Simulation summary

Calculations on an In atom (with a share of the trapped electrons; neighbours O at 2.05, 2.23, 2.37 and 2.63 Å; nearest metal In at 2.90 Å; 1.44 Å from the defect) at an O vacancy holding one H (charge -1; as H on metal; the missing O was bonded to 2 In and 1 Ga; nearest metals In at 1.4 Å, In at 1.8 Å, Ga at 2.3 Å, Zn at 3.4 Å and Zn at 3.4 Å) in amorphous mixed oxide of indium, gallium and zinc in the atomic proportions 1:3:2 with DFT-r2SCAN (remark: such values missed their lab check, which had only other elements; a learned potential made the glass; metals trap two of the electrons, and in HSE06 such forms are almost never as stable as charge +1) yield a ¹¹⁵In nuclear quadrupole coupling constant (C_Q) of -423 MHz and an electric-field-gradient (EFG) asymmetry η of 0.35.
With r2SCAN + Boltzmann transport with a constant mean free path, we obtain for ScRu2 (space group P63/mmc) (r2SCAN structure) (remark: not checked against measurements) a transverse ordinary magnetoresistance Δρ/ρ0 (three-axis mean, B × mean free path = 100 T·nm) of 2.0 %, a transverse ordinary magnetoresistance Δρ/ρ0 (three-axis mean, B × mean free path = 1000 T·nm) of 51 %, an orbital Δρ∥/ρ0 averaged over three axes at Bℓ = 100 T·nm of 0.93 % and an orbital Δρ∥/ρ0 averaged over three axes at Bℓ = 1000 T·nm of 17 %.
With RPBE//rev-vdW-DF2, we obtain for the reaction Mo((CH3)3CN)2(N(CH3)2)* → Mo((CH3)3CN)(N(CH3)2)* + (CH3)3CN* on Mo(110) (remark: this method puts whole depositions too far uphill) a reaction energy with each species adsorbed separately of -1.37 eV.
Calculations on the point defect Ga_Pb in tetragonal TiPbO3 (space group P4mm) with DD-RSH-CAM yield a shortest Ga–O bond length, q = +1 of 1.86 Å, a Ga dopant offset from the lattice site at q = +1 of 1.20 Å, a shortest Ga–O bond length, q = -1 of 2.36 Å and a Ga dopant offset from the lattice site at q = -1 of 0.16 Å.
With transition-state theory on HSE06-D3(BJ)//r2SCAN+rVV10 (no better than guessing on published processes), we obtain for the initial uptake of bis(ethylcyclopentadienyl)ruthenium after the inhibitor acetic acid (100 Pa; a full layer wherever it stays) on wurtzite CoO(0001) with 5.7 bridging OH per nm² (a model of cobalt's native oxide) versus methylated amorphous SiO2 (a model of SiOCH), with 2.8 Si-CH3 and 1.4 OH per nm² (precursor at 10 Pa) (remark: r2SCAN+rVV10 missed its lab check on sticking probabilities; first steps on ideal surfaces, not a film's selectivity; one patch of a glass that a learned potential made; the limits are for a further step that takes 1 s or no time; the slab may have a lower form; this approach missed its lab check on selectivity; uptake on oxidised Co is rough) a lower limit of log10 of the uptake rate on oxidised Co over that on SiOCH at 150 °C of -15.1, a lower limit of log10 of the uptake rate on oxidised Co over that on SiOCH at 250 °C of -15.7, a lower limit of log10 of the uptake rate on oxidised Co over that on SiOCH at 350 °C of -15.9, an upper limit of log10 of the uptake rate on oxidized Co over that on SiOCH at 150 °C of -2.9, an upper limit of log10 of the uptake rate on oxidized Co over that on SiOCH at 250 °C of -3.3 and an upper limit of log10 of the uptake rate on oxidized Co over that on SiOCH at 350 °C of -3.4.
With harmonic transition-state theory on RPBE//rev-vdW-DF2, we obtain for the reaction CO2* → CO* + O* on Si-terminated IrSi(011) (axes b < a < c) a log₁₀ of the forward rate constant kf (s⁻¹) at 200 °C of 7.5, a log₁₀ of the forward rate constant kf (s⁻¹) at 300 °C of 8.5, a log₁₀ of the forward rate constant kf (s⁻¹) at 400 °C of 9.3, a log10 of the reverse rate constant in s⁻¹ at 300 °C, per site at unit coverages of 11.3 and a log10 of the reactive sticking coefficient at 300 °C of -5.4.
Calculations on a single gas-phase pair of neutral Zn and Br atoms (lowest electronic state found, head-on collision, by centre-of-mass energy) with scalar-relativistic CCSD(T) (remark: not checked against measurements) yield a classical turning point at 1 eV of 1.792 Å, a classical turning point at 3 eV of 1.691 Å, a classical turning point at 10 eV of 1.507 Å, a classical turning point at 30 eV of 1.284 Å, a classical turning point at 100 eV of 1.019 Å and a classical turning point at 300 eV of 0.804 Å.
Calculations on substitutional defect (CO)_N in an unsupported h-BN monolayer with dielectric-dependent range-separated hybrid r2SCAN yield a thermodynamically stable charge state with the Fermi level at mid-gap of 0.00 e, a maximum stable charge state of 1 e and a lowest thermodynamically stable charge state of -1 e.